Computed values

Formula & Symmetry & Method & Mean atomic volume [Å^3/atom] \\
\hline
orthorhombic MoRuRhCo & Pmm2 & HSE06 hybrid DFT & 12.9 \\